Relaxed structures from a DFT study of these cases:
- B on Si's site with added H near the interface of Si4O5N2 on Si(001)
- B on Si's site near the interface of Si4O5N2 on Si(001)

They can include metastable forms and reference structures, such as a clean host or a free molecule. Learned potentials proposed many of the starting structures, and made any amorphous part.

A periodic cell (BH6N22O54Si153, charge +1), relaxed in r2SCAN:
236
Lattice="11.5491 0 0 0 11.5491 0 -0.5436 -0.5228 28.8671" pbc="T T T"
O 10.921 7.295 0.148
O 3.308 11.322 0.32
O 0.402 11.35 0.301
Si 10.308 11.413 0.494
Si 9.307 3.839 0.567
O 5.156 6.023 0.593
Si 4.95 11.247 0.621
Si 2.206 3.556 0.655
Si 4.576 7.533 0.653
Si 5.206 3.282 0.825
Si 9.478 7.443 0.994
Si 2.275 7.591 1.012
Si 1.852 11.351 1.121
Si 9.562 1.785 1.808
O 5.548 8.07 1.847
Si 5.475 5.236 2.039
Si 1.794 5.527 2.019
Si 9.552 9.576 1.956
Si 5.485 1.454 2.136
Si 1.839 1.827 2.236
Si 9.381 5.515 2.225
Si 5.532 9.663 2.289
Si 1.818 9.424 2.382
Si 7.582 1.722 3.264
Si 11.349 1.859 3.413
Si 7.392 5.609 3.416
Si 11.402 5.56 3.427
Si 7.616 9.654 3.39
Si 3.648 5.562 3.505
Si 11.334 9.458 3.516
Si 3.697 1.726 3.634
Si 3.686 9.571 3.745
Si 7.49 3.654 4.735
Si 7.492 7.613 4.706
Si 7.576 -0.064 4.822
Si 11.346 7.5 4.813
Si 11.349 11.451 4.792
Si 3.691 3.691 4.918
Si 11.369 3.705 4.861
Si 3.691 7.515 4.875
Si 3.634 11.453 5.06
Si 9.398 7.537 6.142
Si 5.652 -0.113 6.231
Si 9.461 -0.1 6.209
Si 1.735 3.69 6.238
Si 5.636 3.682 6.218
Si 9.403 3.707 6.168
Si 1.725 7.54 6.188
Si 5.632 7.561 6.186
Si 1.655 -0.105 6.26
Si 9.402 5.636 7.549
Si 1.69 9.481 7.537
Si 9.425 9.479 7.525
Si 1.706 1.794 7.621
Si 5.616 1.782 7.603
Si 9.432 1.806 7.585
Si 1.729 5.636 7.58
Si 5.636 5.635 7.559
Si 5.603 9.486 7.554
Si 3.665 1.771 8.925
Si 3.681 5.644 8.919
Si 11.338 5.644 8.931
Si 3.631 9.503 8.868
Si 7.512 9.486 8.926
Si 11.342 9.494 8.913
Si 7.515 1.786 8.972
Si 11.344 1.797 8.968
Si 7.516 5.643 8.964
Si 3.642 -0.157 10.275
Si 7.5 -0.153 10.32
Si 11.353 -0.145 10.316
Si 3.667 3.694 10.271
Si 7.497 3.715 10.319
Si 11.35 3.715 10.307
Si 3.634 7.608 10.256
Si 7.495 7.582 10.313
Si 11.353 7.596 10.284
Si 1.75 3.677 11.641
Si 5.53 7.65 11.643
Si 9.441 7.628 11.644
Si 1.751 -0.155 11.68
Si 5.539 -0.162 11.659
Si 9.428 -0.14 11.681
Si 5.558 3.721 11.671
Si 9.425 3.695 11.653
Si 1.729 7.569 11.664
Si 5.439 5.711 12.945
Si 9.456 5.666 12.901
Si 5.554 1.758 13.008
Si 9.402 1.78 13.044
Si 1.717 5.596 12.98
Si 1.74 1.771 13.054
Si 1.782 9.483 13.073
Si 5.592 9.531 13.117
Si 9.422 9.52 13.088
Si 7.461 5.83 14.064
Si -0.211 5.517 14.307
Si -0.21 1.71 14.4
Si 7.452 1.748 14.392
Si 3.673 1.805 14.43
Si 3.555 5.689 14.449
Si -0.165 9.437 14.397
Si 3.682 9.443 14.521
Si 7.528 9.638 14.524
Si 7.221 3.896 15.258
Si -0.058 7.433 15.625
Si 7.474 7.581 15.633
Si 11.053 3.603 15.737
Si -0.203 -0.198 15.811
Si 3.76 -0.109 15.804
Si 3.656 3.74 15.838
Si 3.558 7.528 15.986
Si 7.621 0.001 16.055
Si 8.932 3.886 16.705
Si 5.619 4.485 16.846
Si 9.474 7.12 16.772
B 1.623 7.66 16.819
Si 1.773 0.074 17.02
Si 5.692 6.851 16.999
O 0.52 3.728 17.066
H 1.988 1.688 17.207
Si 5.599 -0.039 17.312
N 9.237 5.444 17.37
Si 9.667 -0.036 17.494
Si 2.021 3.337 17.518
O 8.269 2.758 17.764
O 1.342 8.053 18.07
O 5.384 10.108 18.2
N 5.647 1.343 18.434
O 6.039 3.966 18.383
N 9.766 7.623 18.424
O 10.232 1.125 18.542
O 6.234 6.986 18.547
O 9.482 10.227 18.467
Si 6.891 2.601 18.623
Si 9.654 5.985 18.916
Si 1.859 -0.075 19.382
O 11.078 5.394 19.402
Si 9.383 8.924 19.431
O 3.412 8.657 19.491
Si 4.445 9.917 19.534
N 3.572 -0.126 19.61
Si 1.801 8.408 19.602
Si 4.569 1.285 19.81
N 1.052 1.451 19.938
Si 1.984 2.975 19.949
Si 7.12 7.051 19.91
Si 10.862 1.312 20.043
N 7.798 8.651 20.022
N 1.182 9.988 20.043
O 7.412 2.303 20.115
N 8.459 5.898 20.111
O 1.331 7.088 20.481
N 3.517 2.496 20.563
O 1.384 4.311 20.747
Si 0.428 5.689 20.712
O 7.564 -0.319 20.802
O 10.379 9.016 20.766
O 5.41 9.678 20.803
O 10.607 -0.016 20.914
O 10.173 2.501 20.903
H 6.139 6.828 20.97
Si 7.017 9.73 21.078
Si 7.071 1.168 21.247
Si -0.103 10.184 21.192
N 5.388 1.127 21.36
Si 9.027 5.639 21.713
N 10.787 5.849 21.983
H 2.914 0.508 22.086
Si 3.903 1.588 22.094
O 8.641 4.152 22.218
Si 9.274 2.672 22.273
O 8.026 1.64 22.458
O 8.133 6.712 22.532
O 7.317 9.269 22.61
O 0.567 10.371 22.661
Si 7.247 7.808 23.319
O 5.662 7.412 23.363
O 10.202 2.454 23.564
O 3.965 2.038 23.653
Si 10.987 6.158 23.689
H 1.203 4.642 23.774
O 10.834 7.745 24.03
Si 1.028 10.887 24.165
H 7.083 4.372 24.321
N 0.879 5.45 24.292
O 3.246 8.084 24.325
O 2.536 -0.072 24.364
O 9.662 5.541 24.42
O 0.074 0.555 24.614
Si 4.724 7.501 24.684
Si 3.599 1.03 24.929
Si 10.505 1.666 24.944
N 7.857 7.741 24.915
N 0.895 9.478 25.115
N 7.125 4.944 25.154
Si 8.403 6.074 25.305
Si 10.919 8.746 25.319
O 4.935 0.264 25.421
O 4.614 6.014 25.363
O 9.805 9.911 25.409
Si 2.214 8.494 25.533
O 9.223 0.914 25.586
N 5.394 8.607 25.819
O 11.015 2.781 25.981
Si 1.36 5.54 25.956
Si 7.075 8.822 26.032
N 7.287 10.544 26.019
O 3.041 1.941 26.14
Si 5.747 5.133 26.158
O 1.82 7.069 26.198
Si 8.917 11.007 26.231
O 2.487 4.458 26.38
O 2.975 9.371 26.646
Si 5.95 -0.089 26.659
O 10.888 7.896 26.687
N 5.11 3.662 26.787
N 8.884 6.136 26.931
Si 3.414 3.283 27.014
N 0.02 5.248 27.004
Si 4.468 9.093 27.171
O 6.506 1.291 27.305
Si -0.381 3.611 27.354
O 6.305 6.024 27.406
Si 10.47 6.502 27.414
O 7.476 8.368 27.545
O 9.246 11.004 27.822
Si 6.092 2.747 27.927
Si 7.64 6.78 27.937
N 5.11 10.531 27.881
O 0.737 2.822 28.199
O 4.388 7.882 28.22
O 9.906 3.596 28.33
O 7.446 3.446 28.468
H 1.213 7.316 28.523
N 3.201 2.989 28.73

A periodic cell (BH6N22O54Si153, charge +1), relaxed in r2SCAN:
236
Lattice="11.5491 0 0 0 11.5491 0 -0.5436 -0.5228 28.8671" pbc="T T T"
O 10.915 7.293 0.153
O 3.305 11.324 0.324
O 0.398 11.351 0.301
Si 10.304 11.417 0.498
Si 9.3 3.841 0.562
O 5.152 6.025 0.592
Si 4.947 11.251 0.625
Si 2.196 3.56 0.658
Si 4.573 7.536 0.653
Si 5.195 3.284 0.825
Si 9.472 7.446 0.997
Si 2.272 7.59 1.013
Si 1.848 11.352 1.121
Si 9.561 1.788 1.809
O 5.549 8.072 1.844
Si 5.472 5.236 2.035
Si 1.792 5.528 2.021
Si 9.552 9.578 1.956
Si 5.483 1.457 2.136
Si 1.837 1.827 2.236
Si 9.381 5.514 2.222
Si 5.533 9.664 2.288
Si 1.817 9.424 2.381
Si 7.582 1.72 3.262
Si 11.35 1.858 3.413
Si 7.391 5.604 3.411
Si 11.402 5.558 3.426
Si 7.616 9.652 3.388
Si 3.647 5.56 3.504
Si 11.335 9.456 3.514
Si 3.696 1.723 3.634
Si 3.687 9.568 3.743
Si 7.492 3.651 4.732
Si 7.495 7.608 4.7
Si 7.579 -0.067 4.819
Si 11.35 7.497 4.809
Si 11.355 11.448 4.788
Si 3.694 3.687 4.916
Si 11.372 3.703 4.86
Si 3.693 7.512 4.872
Si 3.639 11.448 5.06
Si 9.401 7.529 6.132
Si 9.467 -0.105 6.201
Si 1.739 3.684 6.237
Si 5.64 3.675 6.215
Si 9.407 3.702 6.164
Si 1.729 7.533 6.183
Si 5.636 7.553 6.18
Si 5.658 11.428 6.23
Si 1.661 -0.112 6.259
Si 9.409 5.632 7.542
Si 1.7 9.472 7.535
Si 9.435 9.47 7.509
Si 1.714 1.786 7.617
Si 5.624 1.775 7.6
Si 9.44 1.799 7.577
Si 1.736 5.63 7.577
Si 5.642 5.628 7.553
Si 5.613 9.474 7.551
Si 3.674 1.761 8.921
Si 3.69 5.637 8.914
Si 11.345 5.637 8.925
Si 3.642 9.491 8.867
Si 7.531 9.471 8.913
Si 11.347 9.481 8.902
Si 7.527 1.776 8.965
Si 11.351 1.787 8.961
Si 7.524 5.634 8.955
Si -0.192 -0.162 10.302
Si 3.654 -0.168 10.271
Si 7.513 -0.172 10.303
Si -0.19 3.706 10.297
Si 3.68 3.686 10.264
Si 7.514 3.707 10.308
Si -0.188 7.587 10.279
Si 3.65 7.596 10.258
Si 7.518 7.571 10.307
Si 5.56 -0.179 11.645
Si 1.759 3.667 11.627
Si 9.44 3.679 11.649
Si 5.558 7.649 11.634
Si 1.753 -0.174 11.664
Si 9.435 -0.166 11.668
Si 5.578 3.713 11.656
Si 1.736 7.563 11.657
Si 9.458 7.6 11.651
Si 9.495 5.635 12.92
Si 5.489 5.708 12.922
Si 5.583 1.743 12.979
Si 1.737 1.754 13.029
Si 9.407 1.753 13.025
Si 1.742 5.587 12.966
Si 1.789 9.475 13.071
Si 5.6 9.524 13.119
Si 9.422 9.498 13.081
Si 7.497 5.805 14.073
Si -0.162 5.491 14.33
Si -0.215 1.683 14.378
Si 7.468 1.734 14.385
Si 3.691 1.785 14.366
Si 3.606 5.707 14.391
Si -0.166 9.413 14.382
Si 3.688 9.452 14.527
Si 7.535 9.626 14.529
Si 7.298 3.873 15.287
Si -0.04 7.421 15.63
Si 7.495 7.565 15.634
Si 3.675 3.738 15.716
Si -0.22 -0.234 15.796
Si 3.749 -0.086 15.801
Si 11.189 3.557 15.787
Si 3.574 7.52 15.974
Si 7.612 -0.004 16.059
Si 9.016 3.871 16.762
Si 5.619 4.468 16.835
Si 9.495 7.117 16.787
B 1.643 7.654 16.822
Si 1.74 0.092 16.998
H 1.707 1.722 16.965
Si 1.707 3.392 16.953
Si 5.702 6.84 16.987
Si 5.582 -0.018 17.32
N 9.27 5.443 17.392
Si 9.662 -0.042 17.49
O 8.29 2.772 17.804
O 1.36 8.047 18.071
O 5.362 10.128 18.203
N 5.638 1.361 18.444
O 6.035 3.971 18.375
N 9.781 7.628 18.439
O 10.24 1.116 18.537
O 1.966 3.632 18.536
O 6.245 6.981 18.534
O 9.47 10.227 18.469
Si 6.89 2.611 18.634
Si 9.672 5.993 18.942
Si 1.842 -0.032 19.378
O 11.091 5.382 19.431
Si 9.379 8.93 19.439
O 3.401 8.681 19.51
Si 4.427 9.946 19.542
N 3.553 -0.097 19.608
Si 1.791 8.422 19.608
Si 4.54 1.323 19.816
Si 7.116 7.058 19.906
Si 10.847 1.321 20.049
N 1.034 1.483 19.952
N 7.789 8.66 20.021
N 1.164 10.014 20.022
O 7.396 2.321 20.131
Si 1.921 3.022 20.064
N 8.459 5.911 20.118
O 1.313 7.107 20.498
N 3.479 2.52 20.596
O 7.549 -0.303 20.807
Si 0.419 5.702 20.761
O 10.371 9.028 20.773
O 5.399 9.7 20.805
O 10.592 -0.005 20.924
O 10.143 2.507 20.898
O 1.334 4.315 20.934
H 6.127 6.834 20.959
Si 7.006 9.742 21.077
Si -0.108 10.197 21.189
Si 7.049 1.18 21.256
N 5.365 1.151 21.361
Si 9.01 5.653 21.727
N 10.756 5.886 22.001
H 2.902 0.514 22.097
Si 3.882 1.603 22.104
O 8.627 4.164 22.224
Si 9.253 2.681 22.276
O 8.003 1.651 22.469
O 8.101 6.716 22.54
O 7.304 9.279 22.609
O 0.572 10.372 22.654
Si 7.227 7.821 23.324
O 5.642 7.428 23.366
O 10.187 2.461 23.563
O 3.95 2.048 23.664
H 1.218 4.695 23.746
Si 10.965 6.174 23.703
O 10.807 7.759 24.048
Si 1.019 10.891 24.162
H 7.069 4.383 24.327
N 0.861 5.468 24.295
O 3.23 8.095 24.331
O 2.524 -0.067 24.372
O 9.643 5.548 24.431
O 0.056 0.556 24.6
Si 4.708 7.513 24.689
Si 3.586 1.037 24.936
Si 10.496 1.672 24.94
N 7.839 7.753 24.919
N 0.881 9.486 25.119
N 7.109 4.955 25.16
Si 8.386 6.086 25.312
Si 10.906 8.759 25.334
O 4.923 0.271 25.426
O 4.6 6.027 25.369
O 9.793 9.922 25.422
Si 2.2 8.503 25.541
O 9.215 0.927 25.593
N 5.38 8.62 25.823
O 11.022 2.783 25.974
Si 1.348 5.548 25.957
Si 7.062 8.834 26.038
N 7.277 10.556 26.024
O 3.028 1.946 26.148
Si 5.733 5.144 26.163
O 1.809 7.076 26.205
Si 8.905 11.021 26.239
O 2.475 4.465 26.381
Si 5.939 -0.079 26.662
O 10.88 7.909 26.702
O 2.96 9.38 26.653
N 5.096 3.672 26.791
N 8.871 6.151 26.935
Si 3.401 3.291 27.017
N 0.006 5.254 27.001
Si 4.455 9.103 27.174
O 6.497 1.301 27.306
Si -0.391 3.615 27.348
O 6.294 6.035 27.411
Si 10.46 6.509 27.417
O 7.461 8.38 27.552
O 9.234 11.017 27.83
Si 6.079 2.756 27.928
Si 7.628 6.792 27.943
N 5.102 10.54 27.884
O 0.722 2.832 28.205
O 4.377 7.89 28.222
O 9.885 3.59 28.308
O 7.428 3.455 28.48
H 1.207 7.315 28.526
N 3.189 2.994 28.733

A periodic cell (BH6N22O54Si153, charge +1), relaxed in r2SCAN:
236
Lattice="11.5491 0 0 0 11.5491 0 -0.5436 -0.5228 28.8671" pbc="T T T"
O 10.908 7.298 0.165
O 0.394 11.35 0.303
O 3.303 11.326 0.325
Si 10.298 11.42 0.488
Si 2.195 3.555 0.636
Si 9.294 3.848 0.576
O 5.147 6.026 0.592
Si 4.946 11.251 0.618
Si 4.571 7.538 0.652
Si 5.201 3.285 0.819
Si 9.461 7.45 0.998
Si 2.269 7.598 1.009
Si 1.845 11.353 1.117
Si 9.555 1.79 1.808
O 5.544 8.073 1.849
Si 5.466 5.238 2.034
Si 1.784 5.529 2.006
Si 9.544 9.585 1.956
Si 5.484 1.458 2.131
Si 1.831 1.832 2.227
Si 9.365 5.524 2.231
Si 5.527 9.666 2.289
Si 1.815 9.427 2.383
Si 7.578 1.726 3.259
Si 11.347 1.865 3.405
Si 7.379 5.616 3.416
Si 11.396 5.566 3.415
Si 7.61 9.663 3.39
Si 3.636 5.566 3.494
Si 11.329 9.465 3.51
Si 3.692 1.73 3.623
Si 3.683 9.576 3.745
Si 7.489 3.659 4.727
Si 7.489 7.619 4.702
Si 7.576 -0.054 4.821
Si 11.35 7.504 4.805
Si 11.355 11.458 4.786
Si 3.688 3.694 4.904
Si 11.37 3.712 4.85
Si 3.691 7.515 4.868
Si 3.639 -0.089 5.058
Si 9.399 7.539 6.129
Si 5.656 -0.099 6.233
Si 9.467 -0.091 6.197
Si 1.736 3.696 6.226
Si 5.632 3.69 6.2
Si 9.406 3.713 6.152
Si 1.727 7.544 6.179
Si 5.632 7.566 6.18
Si 1.659 -0.096 6.256
Si 5.639 5.634 7.546
Si 9.413 5.636 7.534
Si 1.703 9.484 7.528
Si 5.613 9.491 7.545
Si 9.44 9.483 7.501
Si 1.716 1.804 7.612
Si 5.622 1.805 7.599
Si 9.449 1.817 7.572
Si 1.736 5.638 7.569
Si 3.672 1.79 8.92
Si 3.688 5.648 8.908
Si 7.524 5.628 8.943
Si 11.346 5.646 8.919
Si 3.644 9.515 8.859
Si 7.533 9.494 8.901
Si 11.348 9.502 8.895
Si 7.533 1.813 8.953
Si 11.356 1.811 8.959
Si 3.648 7.612 10.236
Si -0.183 -0.138 10.29
Si 3.655 -0.142 10.26
Si 7.518 -0.135 10.274
Si -0.177 3.726 10.306
Si 3.679 3.71 10.276
Si 7.544 3.722 10.332
Si -0.183 7.6 10.261
Si 7.529 7.571 10.265
Si 5.57 -0.145 11.618
Si 9.431 -0.111 11.634
Si 1.738 7.596 11.643
Si 9.451 7.607 11.622
Si 5.569 7.65 11.59
Si 1.759 -0.129 11.654
Si 1.76 3.702 11.657
Si 5.585 3.687 11.657
Si 9.474 3.708 11.693
Si 5.548 5.707 12.865
Si 5.564 1.729 13.02
Si 1.748 1.781 13.047
Si 1.763 5.646 12.978
Si 9.578 5.687 12.956
Si 1.771 9.511 13.039
Si 5.635 9.525 13.043
Si 9.384 9.53 12.986
Si 9.445 1.765 13.057
Si 7.534 5.799 14.054
Si -0.247 9.525 14.287
Si -0.174 1.742 14.427
Si 7.481 1.735 14.385
Si 3.668 1.767 14.434
Si -0.096 5.608 14.444
Si 3.667 5.695 14.359
Si 3.721 9.523 14.441
Si 7.536 9.65 14.49
Si 7.329 3.877 15.287
Si 7.55 7.582 15.572
Si 0.017 7.663 15.638
Si 3.652 3.763 15.724
Si -0.197 -0.208 15.79
Si -0.278 3.629 15.826
Si 3.861 7.57 15.757
Si 3.643 -0.147 15.859
Si 7.59 -0.009 16.052
Si 9.065 3.882 16.751
Si 5.623 4.435 16.815
Si 9.537 7.141 16.8
H 1.803 1.772 17.005
Si 1.75 3.267 17.014
Si 5.795 6.79 16.962
Si 1.675 10.689 17.023
B 1.28 8.558 17.079
Si 5.542 -0.059 17.307
N 9.32 5.467 17.379
Si 9.662 -0.055 17.462
O 8.301 2.793 17.782
O 5.372 10.079 18.196
O 1.308 7.911 18.254
N 5.643 1.331 18.422
O 6.034 3.943 18.357
N 9.803 7.634 18.448
O 9.491 10.212 18.449
O 10.204 1.113 18.509
O 6.324 6.965 18.494
Si 6.899 2.586 18.609
O 1.994 3.699 18.578
Si 9.717 5.994 18.948
Si 1.832 -0.142 19.323
Si 9.394 8.938 19.449
O 11.128 5.392 19.454
O 3.413 8.634 19.547
Si 4.428 9.911 19.536
N 3.555 -0.131 19.568
Si 4.537 1.286 19.795
Si 1.811 8.362 19.756
N 1.05 1.425 19.853
Si 7.154 7.041 19.895
Si 10.867 1.297 19.998
Si 1.926 2.98 20.043
N 7.803 8.646 20.017
O 7.413 2.29 20.101
N 8.492 5.897 20.113
N 1.215 9.957 20.173
N 3.478 2.472 20.592
O 1.371 7.038 20.651
O 7.566 -0.331 20.794
Si 0.446 5.643 20.808
O 10.362 9.027 20.797
O 5.407 9.683 20.8
O 10.602 -0.02 20.882
O 10.178 2.484 20.874
H 6.137 6.809 20.92
O 1.311 4.228 20.979
Si 7.011 9.723 21.071
Si 7.062 1.155 21.23
Si -0.114 10.194 21.235
N 5.38 1.119 21.338
Si 9.022 5.622 21.728
N 10.758 5.851 22.023
H 2.935 0.45 22.095
Si 3.893 1.56 22.085
Si 9.281 2.646 22.247
O 8.642 4.127 22.21
O 8.026 1.622 22.439
O 8.095 6.676 22.541
O 7.311 9.252 22.602
O 0.471 10.414 22.734
Si 7.229 7.795 23.317
O 5.64 7.412 23.365
O 10.208 2.419 23.542
O 3.956 2.021 23.646
Si 10.967 6.154 23.715
H 1.241 4.696 23.758
O 10.812 7.74 24.066
Si 0.998 10.905 24.214
H 7.077 4.365 24.337
N 0.864 5.454 24.313
O 3.226 8.089 24.338
O 2.517 -0.075 24.384
O 9.646 5.529 24.447
O 0.078 0.579 24.717
Si 4.706 7.505 24.686
Si 3.586 1.029 24.925
N 7.84 7.737 24.916
Si 10.478 1.679 24.953
N 0.878 9.482 25.147
N 7.111 4.943 25.165
Si 8.388 6.074 25.317
Si 10.905 8.751 25.34
O 4.919 0.262 25.427
O 4.599 6.02 25.371
O 9.79 9.916 25.418
Si 2.2 8.501 25.549
O 9.189 0.924 25.58
N 5.382 8.611 25.819
O 10.938 2.821 25.986
Si 1.352 5.549 25.969
Si 7.064 8.824 26.028
N 7.274 10.546 26.02
O 3.034 1.949 26.135
Si 5.734 5.139 26.162
O 1.812 7.076 26.221
Si 8.9 11.017 26.228
O 2.48 4.468 26.395
Si 5.939 -0.086 26.656
O 10.87 7.915 26.719
O 2.966 9.378 26.659
N 5.101 3.666 26.79
N 8.871 6.143 26.943
Si 3.406 3.285 27.01
N 0.012 5.263 27.019
Si 4.462 9.097 27.171
O 6.496 1.292 27.306
Si -0.4 3.629 27.359
O 6.292 6.029 27.414
Si 10.457 6.512 27.427
O 7.461 8.375 27.546
O 9.233 11.021 27.822
Si 6.088 2.751 27.92
Si 7.625 6.789 27.941
N 5.106 10.534 27.884
O 0.732 2.823 28.176
O 4.385 7.889 28.225
O 9.918 3.624 28.376
O 7.447 3.444 28.459
H 1.201 7.334 28.526
N 3.195 2.985 28.728

A periodic cell (BH6N22O54Si153, net moment 1 μB), relaxed in r2SCAN:
236
Lattice="11.5491 0 0 0 11.5491 0 -0.5436 -0.5228 28.8671" pbc="T T T"
O 10.911 7.295 0.157
O 3.304 11.326 0.324
O 0.397 11.352 0.302
Si 10.301 11.42 0.491
Si 2.196 3.558 0.638
Si 9.299 3.846 0.573
O 5.146 6.03 0.593
Si 4.948 11.251 0.62
Si 4.572 7.542 0.654
Si 5.199 3.286 0.82
Si 9.467 7.451 0.996
Si 2.27 7.602 1.013
Si 1.847 11.356 1.12
Si 9.558 1.791 1.811
O 5.547 8.077 1.848
Si 5.467 5.24 2.036
Si 1.788 5.532 2.009
Si 9.549 9.585 1.96
Si 5.484 1.46 2.132
Si 1.835 1.834 2.229
Si 9.371 5.524 2.228
Si 5.53 9.669 2.292
Si 1.817 9.432 2.388
Si 7.58 1.729 3.263
Si 11.35 1.867 3.41
Si 7.383 5.617 3.415
Si 11.4 5.569 3.42
Si 7.613 9.664 3.394
Si 3.64 5.569 3.498
Si 11.333 9.469 3.519
Si 3.694 1.732 3.627
Si 3.687 9.579 3.751
Si 7.491 3.663 4.732
Si 7.492 7.62 4.707
Si 7.577 -0.051 4.826
Si 11.356 -0.086 4.796
Si 11.35 7.507 4.812
Si 3.69 3.697 4.91
Si 11.373 3.715 4.855
Si 3.693 7.519 4.875
Si 3.639 -0.085 5.064
Si 9.4 7.543 6.137
Si 5.657 -0.096 6.24
Si 9.466 -0.083 6.207
Si 1.738 3.699 6.234
Si 5.634 3.692 6.208
Si 9.409 3.718 6.157
Si 1.729 7.547 6.188
Si 5.635 7.567 6.188
Si 1.662 -0.092 6.267
Si 9.412 5.64 7.543
Si 1.703 9.488 7.539
Si 9.436 9.489 7.51
Si 1.716 1.81 7.625
Si 5.622 1.808 7.609
Si 9.444 1.828 7.582
Si 1.737 5.641 7.58
Si 5.64 5.636 7.557
Si 5.612 9.494 7.553
Si 3.674 1.795 8.934
Si 3.689 5.652 8.919
Si 11.346 5.651 8.929
Si 3.645 9.517 8.872
Si 7.532 9.497 8.912
Si 11.347 9.507 8.903
Si 7.531 1.822 8.968
Si 11.352 1.819 8.969
Si 7.526 5.631 8.954
Si -0.187 -0.132 10.3
Si 3.657 -0.138 10.273
Si 7.517 -0.127 10.284
Si -0.184 3.733 10.32
Si 3.678 3.716 10.292
Si -0.183 7.606 10.271
Si 3.649 7.613 10.254
Si 7.521 7.574 10.277
Si 7.526 3.731 10.354
Si 5.576 -0.138 11.631
Si 9.449 7.61 11.625
Si 5.573 7.652 11.609
Si 1.756 -0.13 11.662
Si 9.43 -0.116 11.65
Si 1.757 3.708 11.667
Si 5.573 3.726 11.696
Si 9.464 3.709 11.704
Si 1.735 7.6 11.656
Si 5.482 5.741 12.939
Si 5.56 1.747 13.024
Si 1.748 5.647 12.993
Si 9.542 5.691 12.959
Si 9.393 9.522 13.005
Si 1.746 1.782 13.053
Si 9.445 1.764 13.069
Si 1.788 9.517 13.053
Si 5.632 9.536 13.052
Si 7.512 5.829 14.075
Si -0.229 9.493 14.301
Si -0.173 1.717 14.443
Si 7.476 1.748 14.395
Si 3.668 1.791 14.438
Si -0.126 5.612 14.429
Si 3.603 5.782 14.436
Si 3.746 9.507 14.445
Si 7.54 9.639 14.497
Si 7.303 3.897 15.291
Si 7.521 7.59 15.626
Si 3.629 3.793 15.719
Si 0.054 7.631 15.659
Si -0.156 -0.248 15.805
Si 3.663 -0.136 15.835
Si -0.293 3.628 15.809
Si 3.551 7.667 15.944
Si 7.601 -0.01 16.048
Si 9.051 3.889 16.742
Si 5.595 4.479 16.816
Si 9.559 7.151 16.791
H 1.779 1.771 16.989
Si 1.734 3.265 17.003
Si 5.689 6.864 16.965
B 1.629 8.352 16.964
Si 1.743 10.592 16.984
Si 5.548 -0.059 17.297
N 9.318 5.47 17.37
Si 9.678 -0.073 17.451
O 8.288 2.803 17.78
O 1.401 7.809 18.229
O 5.378 10.084 18.198
N 5.637 1.335 18.417
O 6.017 3.958 18.35
O 10.195 1.102 18.504
O 6.27 6.966 18.506
N 9.821 7.627 18.453
O 9.489 10.206 18.452
Si 6.882 2.601 18.599
O 1.98 3.687 18.572
Si 9.711 5.989 18.938
Si 1.837 -0.183 19.276
Si 9.4 8.927 19.445
O 11.108 5.362 19.455
Si 4.433 9.902 19.538
N 3.554 -0.144 19.572
O 3.432 8.621 19.578
Si 1.821 8.314 19.707
Si 4.53 1.275 19.784
N 1.053 1.397 19.826
Si 7.135 7.042 19.878
Si 10.873 1.274 19.984
Si 1.916 2.957 20.028
N 7.803 8.641 20.005
O 7.399 2.302 20.096
N 8.478 5.897 20.102
N 1.208 9.917 20.126
N 3.471 2.461 20.586
O 1.365 7.015 20.65
O 7.572 -0.328 20.786
Si 0.443 5.625 20.794
O 10.354 9.014 20.805
O 5.417 9.688 20.804
O 10.618 -0.039 20.879
O 10.184 2.46 20.867
H 6.147 6.816 20.933
O 1.298 4.202 20.974
Si 7.021 9.722 21.057
Si 7.057 1.157 21.215
Si -0.097 10.168 21.208
N 5.376 1.114 21.332
Si 9.017 5.616 21.709
N 10.753 5.84 22.016
H 2.931 0.441 22.096
Si 3.888 1.551 22.073
Si 9.281 2.637 22.231
O 8.645 4.119 22.195
O 8.022 1.62 22.429
O 8.1 6.659 22.55
O 7.325 9.247 22.592
O 0.502 10.393 22.709
Si 7.236 7.793 23.305
O 5.645 7.413 23.363
O 10.2 2.416 23.537
O 3.954 2.016 23.638
H 1.27 4.725 23.732
Si 10.963 6.148 23.702
O 10.805 7.735 24.057
Si 1.005 10.892 24.19
H 7.077 4.368 24.332
N 0.863 5.453 24.305
O 3.23 8.085 24.336
O 2.52 -0.083 24.386
O 9.653 5.523 24.454
O 0.076 0.564 24.687
Si 4.711 7.505 24.682
Si 3.588 1.026 24.917
Si 10.484 1.67 24.939
N 7.84 7.736 24.911
N 0.88 9.475 25.136
N 7.113 4.941 25.164
Si 8.39 6.074 25.311
Si 10.906 8.744 25.33
O 4.922 0.262 25.424
O 4.603 6.02 25.37
O 9.791 9.91 25.419
Si 2.2 8.495 25.544
O 9.199 0.919 25.581
N 5.383 8.612 25.817
O 10.957 2.805 25.977
Si 1.351 5.544 25.959
Si 7.066 8.823 26.023
N 7.277 10.546 26.02
O 3.038 1.946 26.131
Si 5.737 5.138 26.16
O 1.815 7.07 26.218
Si 8.904 11.013 26.229
O 2.48 4.464 26.387
Si 5.94 -0.087 26.654
O 10.875 7.908 26.71
O 2.966 9.373 26.656
N 5.102 3.666 26.789
N 8.871 6.143 26.94
Si 3.407 3.283 27.006
N 0.01 5.256 27.01
Si 4.462 9.097 27.169
O 6.496 1.292 27.305
Si -0.398 3.62 27.349
O 6.294 6.027 27.413
Si 10.458 6.507 27.42
O 7.462 8.375 27.542
O 9.236 11.018 27.823
Si 6.086 2.75 27.923
Si 7.627 6.789 27.939
N 5.105 10.535 27.882
O 0.73 2.824 28.179
O 4.387 7.889 28.223
O 9.91 3.613 28.355
O 7.444 3.443 28.464
H 1.203 7.337 28.529
N 3.195 2.987 28.724
